amorphous SiO<sub>2</sub> with 4.1 OH per 100 Å² of surface, reaction O-H* + MoCp2H2 → O-MoH(C5H5)2* + H2 (MoCp2H2 = bis(cyclopentadienyl)dihydridomolybdenum) at a full inhibitor layer of bis(dimethylamino)dimethylsilane (bound by SiMe2(NMe2)2 + H* → SiC4H12N* + C2H7N; 2.1 per nm²), less one molecule per cell,, surface cell area 1.45 nm²
functional: rev-vdW-DF2//r²SCAN+rVV10
remark: not checked against measurements; one patch of a glass that a learned potential made; the reference layer relaxed to a lower form; the slab has a lower form
reaction energy before product desorption, relative to the separated reactants: -0.17 eV
reaction energy from the separated reactants to the separated products: -0.08 eV

adlayer of cod on Al/Ir-terminated IrAl(110), 1.79 nm² cell, cod: 1,5-cyclooctadiene
functional: rev-vdW-DF2
remark: a forced packing, past saturation
work function at a coverage of 3.9 per nm²: 3.73 eV
average Bader charge per adsorbate at a coverage of 3.9 nm⁻²: -0.28 e
work function at a coverage of 4.5 per nm²: 3.33 eV
average Bader charge per adsorbate at a coverage of 4.5 nm⁻²: -0.30 e

pair of neutral Rh and Tl atoms in vacuum, lowest-energy electronic solution found, head-on encounter, energy as E<sub>CM</sub>
functional: scalar-relativistic Hartree-Fock
remark: not checked against measurements
distance of closest approach at 1000 eV: 0.751 Å
distance of closest approach at 3000 eV: 0.551 Å

InGaZnO<sub>4</sub> in P2/m, Se<sub>O</sub> center, cation-ordered structure, O site coordinated by 1 Ga + 3 In, average distance 2.15 Å, total magnetic moment 1 μB for q = +1 and 0 μB for q = 0, metastable configuration for q = +1
functional: HISS + one-dimensional multiphonon theory with HSE06 coupling
remark: one charge is never the lowest (negative U); other routes probably dominate; depends on where the coupling is taken; such values missed their lab check badly, and real capture can be far faster
electron capture cross-section σ<sub>n</sub> at 300 K via direct multiphonon emission, defect charge q = +1 before capture: 1e-24 cm²